- Fe3C-type Pt3Si, substitutional Sn impurity at the Si site (SnSi), 1 of 8 replaced: optB88-vdW (remark: doubtful: it includes the strain energy of another functional's geometry) energy of substitution 1.6 eV
- TaCo2Al (Fm-3m), W substituting for Al, 1 in 8: DFT-LDA (remark: doubtful: it includes the strain energy of another functional's geometry) energy of substitution 2.8 eV
- KHO (P21/c), Rb substituting for K, 1 in 24: r²SCAN energy of substitution 0.1 eV
- YSi2 (P6/mmm), Pd substituting for Si, 1 in 16: HSE energy of substitution -3.5 eV
- Sc3AgIn2 (P-3m1), Au substituting for Ag, 1 in 6: HSE energy of substitution -0.9 eV
- FePt3 (P4/mmm), Si substituting for Pt (site 2 of 2), 1 in 24: SevenNet-0 (machine-learned potential) energy of substitution -1.3 eV
- MgSc4PdCu2 (R-3m), Ni substituting for Pd, 1 in 4: SevenNet-l3i5 (machine-learned potential) energy of substitution 0.8 eV
- trigonal LaH6P3O12 (P3), substitutional As impurity at the P site (AsP), 1 of 9 replaced: r²SCAN (remark: doubtful: the cell isn't fully relaxed) energy of substitution 4.0 eV